{"formula": "w-ZnO with 2.08% Ti and 2.08% compensating vacancies on the cation sublattice", "case": "0 GPa, Zn46TiO48 quasirandom supercell, single configuration, one polar domain", "xc": "DFT-PBEsol", "remark": "not checked against measurements", "C11 [GPa]": 187, "C12 [GPa]": 113, "C13 [GPa]": 100, "C33 [GPa]": 200, "C44 [GPa]": 34}
{"formula": "alpha-cristobalite SiO2 (101) surface, single silanol coverage 4.9 /nm²", "case": "reaction O-Mo(NMe2)3* + H2O → O-Mo(NMe2)2(OH)* + HNMe2 (co-reactant's ligand exchange; following O-H* + Mo(NMe2)4 → O-Mo(NMe2)3* + HNMe2; the grafted Mo is bonded to one O of the surface), in-plane supercell area 1.63 nm²", "xc": "transition-state theory on ωB97M-V//r2SCAN+rVV10 with a CCSD(T) cluster correction", "remark": "r2SCAN+rVV10 missed its lab check on barriers; a lower path may exist; the products lie above the transition state", "base-10 logarithm of the per-site rate (s⁻¹, per free site) of barrier crossing from the gas at 1 Torr and 100 °C": 4.8, "base-10 logarithm of the per-site rate (s⁻¹, per free site) of barrier crossing from the gas at 1 Torr and 200 °C": 4.0, "base-10 logarithm of the per-site rate (s⁻¹, per free site) of barrier crossing from the gas at 1 Torr and 300 °C": 3.5, "base-10 logarithm of the per-site rate (s⁻¹, per free site) of barrier crossing from the gas at 1 Torr and 400 °C": 3.1, "log10(k/s⁻¹) from the adsorbed state at 100 °C": 8.9, "log10(k/s⁻¹) from the adsorbed state at 200 °C": 9.5}
{"formula": "interstitial H at the coincidence interface of Al3Sc(111) with two sheets of graphene", "case": "one solute atom per 0.87 nm², matched at 3:16 surface cells, rotated by 30°, graphene strained by 1.8% and 1.8%", "xc": "r2SCAN+rVV10", "remark": "not checked against measurements; an idealized interface, with no sites tried inside the graphene", "fracture-surface segregation energy of an interstitial solute relative to bulk Al3Sc, solute on the Al3Sc side (negative if bound) [eV]": -1.20}
{"formula": "dicobalt hexacarbonyl tert-butylacetylene adsorbed on bare amorphous InGaZnO4", "case": "non-dissociative adsorption, θ = 0.86 nm⁻²", "xc": "ωB97M-V//r2SCAN+rVV10", "remark": "not checked against measurements; one small patch, and a learned potential made the glass", "adsorption energy (negative if bound) [eV]": -1.49}
{"formula": "H atom elimination upon electron attachment to isolated BH(OH2) yielding B(OH2)⁻ as fragments held weakly together", "xc": "ωB97M-V//ωB97X-D3(BJ)", "remark": "not checked against measurements; a structure keeps a stray imaginary mode; the neutral has a lower form", "thermochemical onset at 0 K [eV]": -2.10}
{"formula": "electron ionization of gaseous Ni(CO)(PH3) with neutral loss of Ni(PH3) to leave CO⁺ and 2 free electrons", "xc": "r2SCAN-D4//ωB97X-D3(BJ)", "remark": "not checked against measurements", "thermochemical onset at 0 K [eV]": 16.38}
{"formula": "wz-AlN:Zn,Zr with 8.33% Zn and 8.33% Zr as percentages of all cation sites", "case": "(0001) film, ε_xx = ε_yy = +3%, single SQS cell (Al40Zn4Zr4N48), single ferroelectric domain", "xc": "DFT-PBEsol", "remark": "not checked against measurements", "piezoelectric constant e33 [C m⁻²]": 2.72, "piezoelectric constant e31 [C m⁻²]": -0.52, "piezoelectric constant e15 [C m⁻²]": -0.15, "thin-film piezoelectric stress constant e31,f (clamped) [C m⁻²]": -1.95}
{"formula": "antipolar o-Hf0.5Zr0.5O2 (001) film (Pbca, freestanding, 6 cation layers thick)", "case": "indices based on a 10.0 × 5.2 × 5.1 Å unit cell, layered Hf/Zr ordering, 2 adsorbed H2O per face, 53 Å² surface cell", "xc": "LDA on r2SCAN+rVV10 geometries", "remark": "not checked against measurements; sensitive to the arrangement of H", "absolute value of the vacuum-level discontinuity across the film [eV]": 0.00}
{"formula": "the reaction Hacac* → acac* + H* on Mo(110)", "case": "Hacac: acetylacetone (enol), acac: acetylacetonate", "xc": "harmonic transition-state theory on optB88-vdW//rev-vdW-DF2", "remark": "the same calculation in rev-vdW-DF2 missed its lab check on barriers", "log10 k_fwd (s⁻¹) at 200 °C": 8.8, "log10 k_fwd (s⁻¹) at 300 °C": 9.7, "log10 k_fwd (s⁻¹) at 400 °C": 10.3, "log10 of the site-normalized backward rate constant in s⁻¹ at unit coverages, 300 °C": -3.5, "log10 of the probability of reaction per surface impingement from the gas at 300 °C": 0.0}
{"formula": "amorphous In-Ga-Zn oxide (In:Ga:Zn = 10:1:1)", "case": "In atom (bonded to 6 O; to 5 O without the defect; 3.74 Å from the defect) at an O vacancy (charge +2; the missing O was bonded to 4 In; nearest metals In at 2.1 Å, In at 2.3 Å, In at 2.7 Å, In at 2.9 Å and In at 3.2 Å)", "xc": "LAK on r2SCAN geometries", "remark": "such values missed their lab check, which had only other elements; a learned potential made the glass", "¹¹⁵In NQCC (C_Q) [MHz]": -316}
{"formula": "the aqueous cleavage of the Si-N bond of Si(NH2)2F-NHSiH3 (a cluster model of silicon nitride) by water (helped by H2SO4)", "case": "3 further explicit waters, etchant at 1 mol/L, its parts already together, associative path", "xc": "PBE0-D3(BJ)/SMD//B3LYP-D4", "remark": "this method missed its lab check; the change with temperature is unreliable; probably overstates the barrier, as another protonated group would leave first; ωB97M-V's Si-N barriers are far below those from measured etch rates", "log10 of the per-bond transition state theory rate in s⁻¹ at 80 °C with 1 M preformed etchant complex": 2.6, "log10 of the per-bond transition state theory rate in s⁻¹ at 160 °C with 1 M preformed etchant complex": 4.5}
{"formula": "SiBrCl adsorbed on Si-terminated Mo3Si(110)", "xc": "rev-vdW-DF2", "net QTAIM charge on the adsorbate [e]": -0.27, "ΔΦ_ads at an area of 1.35 nm² per adsorbate [eV]": 0.20, "ω_max of the adsorbate (harmonic) [1/cm]": 528}
{"formula": "NH2/NH-terminated β-Si3N4(0001) (6.0 NH2 nm⁻², 6.0 NH nm⁻²)", "case": "band of the N-H stretch of NH bonded to two Si (one mode per cell) at the reacting site after the step N-H* + MoCl5 → N-MoCl4* + HCl, 1.5 nm² per periodic cell", "xc": "DFT-PBEsol", "remark": "the product may have lower forms", "mean length of the bonds involved in the stretch [Å]": 1.028}
{"formula": "the reaction N(CH3)2* → CH3NCH2* + H* on W(110)", "xc": "rev-vdW-DF2", "length of the breaking C-H bond in the transition state [Å]": 1.47, "TS imaginary mode frequency with a frozen slab (absolute value) [1/cm]": 1078, "net atomic Bader charges summed over the adsorbate in the transition state [e]": -0.78, "zero-point energy correction to the forward activation energy [eV]": -0.14}
{"formula": "a free-standing (001) film of 6 cation layers cut from polar orthorhombic (Pca21) HfO2", "case": "polar axis c, 1×2 cell, with 2 × (OH⁻ added on the positive face and H⁺ added on the negative face), doped with 1 Nb for Hf and 1 N for O per 52 Å² cell, dopants in the outermost cation layer at the polarization's positive face", "xc": "PBEsol on r2SCAN+rVV10 geometries", "remark": "not checked against measurements; includes a lasting rearrangement of the host; sensitive to the arrangement of H", "change in E_vac(positive polar face) − E_vac(negative polar face) due to doping [eV]": -0.54}
{"formula": "Cl at an interstitial site in amorphous In-Ga oxide (In:Ga = 2:1 at. ratio)", "case": "charge -1, as a chloride ion, with Cl bonded to Ga at 2.51 Å", "xc": "DFT (r2SCAN)", "remark": "a learned potential made the glass", "highest harmonic frequency from a partial Hessian of the defect atoms only [1/cm]": 259, "net atomic charge of that Cl from Bader analysis [e]": -0.72}
{"formula": "amorphous La2O3 on amorphous HfO2", "case": "Hf atom (bonded to 6 O at 2.03 to 2.21 Å; 5.7 Å into the amorphous HfO2 from the interface) in a stack", "xc": "hybrid DFT (HSE06)", "remark": "one small model of the interface", "ground-state intrinsic atomic orbital (IAO) charge on the hafnium atom [e]": 1.58}
{"formula": "bare, unpassivated (101) surface of the anatase polymorph of TiO2", "case": "surface Ti atom (bonded to 4 O, and to F of the adsorbate; 0.8 Å below the adsorbate-free surface's top heavy atom) beside reacted MoF6 (split into F5Mo (on O and Ti) and F (on Ti)), adsorption density 0.86 nm⁻²", "xc": "PBEsol ΔSCF on r2SCAN+rVV10 geometries", "remark": "its lab check passed, but had no case like this; other products may be lower; less sure, as electrons probably drifted into a level that the hole pulls down; less sure for a transition metal in a compound", "Ti 2p3/2 BE shift from the substrate signal [eV]": 0.14}
{"formula": "isolated system of one neutral germanium atom and one neutral bromine atom", "case": "zero of energy at infinitely separated atoms, lowest electronic state obtained", "xc": "scalar-relativistic r2SCAN", "remark": "not checked against measurements", "two-body interaction energy at 2 Å separation [eV]": -2.780}
{"formula": "AlFI on Al-terminated Al3Ta(110)", "xc": "rev-vdW-DF2", "nearest surface Ta distance from adsorbate Al [Å]": 2.61, "minimum Al-Al bond length between adsorbate and surface [Å]": 2.77, "nearest surface Al distance from adsorbate F [Å]": 1.97, "d(Al–F) in the adsorbate [Å]": 1.82, "d(Al–I) in the adsorbate [Å]": 2.53}
{"formula": "4H-SiC", "case": "B incorporated on the C sublattice complexed with F incorporated on the C sublattice, kk configuration on the C sublattice in 4H, +1 charge state, total spin 1/2, near-C1 symmetry", "xc": "DD-PBE0 on HSE06 geometries", "remark": "this charge is never the stable one", "total spin-up minus spin-down population of the B atoms [electrons]": 0.01, "total spin-up minus spin-down population of the C atoms [electrons]": 0.20, "total spin-up minus spin-down population of the F atoms [electrons]": 0.11, "total spin-up minus spin-down population of the Si atoms [electrons]": 0.67}
{"formula": "acetone adsorbed on Si(100)-(2×1), with one OH and one H on each dimer, and every OH on the same side of the row", "case": "coverage 0.85 per nm², reacted: C3H7O (with H from the surface, on Si)", "xc": "ωB97M-V//r2SCAN+rVV10", "remark": "not checked against measurements; other products may be lower", "E_ads for reactive adsorption from the gas phase (negative if exothermic) [eV]": -1.74}
{"formula": "TiSi2", "sg": "Fddd", "case": "P migration by the interstitial mechanism, at rest P takes a site of Si and pushes that atom out, with a the shortest axis and c the longest, in the fastest direction, along [100], under 1 bar each of PH3 and H2, as if the solution stayed dilute and no compound formed", "xc": "r2SCAN+rVV10 + harmonic transition-state theory on rescaled r2SCAN geometries and vibrations", "remark": "not checked against measurements; a lower, broken-up form of the interstitial isn't counted; one saddle of the network is mostly a move of host atoms, with an assumed prefactor; an unconverged hop may be higher", "log10 P (permeability in atoms/m/s, T = 100 °C)": -7.4, "log10 P (permeability in atoms/m/s, T = 400 °C)": 5.8, "log10 P (permeability in atoms/m/s, T = 800 °C)": 12.0}
{"formula": "orthorhombic Hf0.5Zr0.5O2 between TiN(111) electrodes", "case": "Ti atom (bonded to 3 N at 2.05 to 2.10 Å, 2 O at 2.27 to 2.32 Å and 1 Zr at 3.53 Å; in the electrode's outer plane that the polarization points towards) in a stack", "xc": "LAK ΔSCF on r2SCAN geometries", "remark": "atoms' shifts narrowly missed their lab check; one small model of the interface; the stack's own moments are left out", "BE(Ti 2p3/2) from the Fermi level after calibration against a single measured line [eV]": 454.48, "Ti 2p core-level shift relative to the mean binding energy inside the electrode [eV]": -0.51}